- monoclinic ZrO2(001) ALD starting surface with 7.5 bridging hydroxyls (OH) per nm², reaction O-Hf(NEtMe)3* + H2O → O-Hf(NEtMe)2(OH)* + HNEtMe (co-reactant's ligand exchange; following O-H* + Hf(NEtMe)4 → O-Hf(NEtMe)3* + HNEtMe; the grafted Hf is bonded to two O and one OH of the surface), 1.07 nm² cell: r2SCAN+rVV10 length of the new Hf-O bond in the product 1.95 Å
- gas-phase reaction P(NMe2)3 → P(NMe2)2 + NMe2: a collision-limit estimate on PBE0-D3(BJ) (remark: not checked against measurements) log10 of an upper bound on the high-pressure rate constant in s⁻¹ (200 °C) -9.3, log10 of an upper bound on the high-pressure rate constant in s⁻¹ (300 °C) -4.1, log10 of an upper bound on the high-pressure rate constant in s⁻¹ (400 °C) -0.4